Simulation summary

At the rev-vdW-DF2 level, the surface reaction NH3(ads) → NH2(ads) + H(ads) on Rh(211) precovered with 1.7 ethylcyclopentadienyl groups per nm² (surface cell area 1.78 nm²) (remark: this method missed its lab check on clean surfaces' barriers) shows an E_a from the adsorbed reactant of 0.94 eV and an activation energy of the reverse reaction from the separately adsorbed products of 1.36 eV.
At the r²SCAN+rVV10//rev-vdW-DF2 level, cyclo[C(CH2CH3)CH2CH2CH2CH2](ads) → cyclo[C(CH2CH3)CH2CH2CH2CH](ads) + H(ads) over Al-terminated Ni2Al3 (10-11) (remark: the same calculation in rev-vdW-DF2 missed its lab check) shows an E_a from the adsorbed reactant of 1.17 eV.
According to r²SCAN+rVV10//rev-vdW-DF2, cyclo[CH2CH2CH2CH2CH2CH2]* → cyclo[CH2CH2CH2CH2CH2CH]* + H* on Ir(100) (remark: the same calculation in rev-vdW-DF2 missed its lab check) has an E_a from the adsorbed reactant of 0.29 eV and a transition-state energy referenced to the vapor-phase reactant of -0.62 eV.
At the r²SCAN+rVV10//rev-vdW-DF2 level, the reaction Hf(CH3)2Cp2* → Hf(cyclo[CCHCHCHCH])(CH3)2(Cp)* + H* on Si-terminated HfSi(210) (axes b < c < a) (remark: the same calculation in rev-vdW-DF2 missed its lab check) shows an E_a from the adsorbed reactant of 1.05 eV and a transition-state energy referenced to the vapor-phase reactant of -0.35 eV.
At the r²SCAN+rVV10//rev-vdW-DF2 level, the dissociation of adsorbed CH2CHCC into adsorbed CHCHCC and H on Si/Ti-terminated C54 TiSi2(131) (a < b < c setting) (remark: the same calculation in rev-vdW-DF2 missed its lab check) shows an E_a from the adsorbed reactant of 0.65 eV.
At the optB88-vdW//rev-vdW-DF2 level, SiHI2* dissociation into SiI2* and H* on Si-terminated Mo3Si(110) with 5.9 preadsorbed O atoms per nm² (surface cell area 1.35 nm²) (remark: the same calculation in rev-vdW-DF2 missed its lab check on clean surfaces' barriers; the layer rearranges into a higher form than its reference, and a lower one may exist) shows an E_a from the adsorbed reactant of 1.03 eV.
At the rev-vdW-DF2 level, the reaction Ru(Me-amd)2(CO)2* → Ru(Me-amd)2(CO)* + CO* on Ru(0001) precovered with 5.0 CH3 per nm² (1.59 nm² cell, Me-amd: N,N'-dimethylacetamidinate) (remark: this method missed its lab check on clean surfaces' barriers) shows an E_a from the adsorbed reactant of 0.62 eV.
According to RPBE//rev-vdW-DF2, the H-transfer step AlH3(N(CH3)3)* → AlH2(N(CH3)3)* + H* on Mo(110) carrying 14.3 preadsorbed Al per nm² (surface cell area 1.12 nm²) has an E_a from the adsorbed reactant of 0.28 eV, a transition-state energy referenced to the vapor-phase reactant of -0.55 eV and a coverage-induced shift of the transition-state energy from its clean-surface value, both relative to the gas phase of 1.96 eV.
According to RPBE//rev-vdW-DF2, SiHCl3* → SiCl3* + H* on Si-terminated IrSi(011) (b < a < c) with 5.1 F nm⁻² preadsorbed (surface cell area 1.57 nm²) (remark: the reactant is unbound in this method, so this means little) has an E_a from the adsorbed reactant of 0.56 eV.
According to RPBE//rev-vdW-DF2, adsorbed AlH2I → adsorbed AlH2 + adsorbed I on θ-CuAl2(101) with Al/Cu termination (remark: the saddle has no imaginary mode on a rigid slab) has an E_a from the adsorbed reactant of 0.23 eV and a transition-state energy referenced to the vapor-phase reactant of -0.86 eV.
According to rev-vdW-DF2, the reaction cyclo[CH2CH2CH2CH2CH]* → cyclo[CH2CH2CH2CHCH]* + H* on Al/Cu-terminated η2-CuAl(001) (axes b < c < a) (remark: this method missed its lab check) has an E_a from the adsorbed reactant of 1.12 eV.
According to r²SCAN+rVV10//rev-vdW-DF2, the reaction Ti(N(CH3)2)2Cl2* → Ti(N(CH3)2)Cl2* + N(CH3)2* on Al-terminated γ-TiAl(110) precovered with 6.6 H per nm² (surface cell area 1.37 nm²) (remark: the same calculation in rev-vdW-DF2 missed its lab check on clean surfaces' barriers; the energy of spin polarization is rev-vdW-DF2's; the layer rearranges into a lower form than its reference; counts from the reactant's rearranged layer; the slab's lower magnetic state isn't used) has an E_a from the adsorbed reactant of 0.91 eV.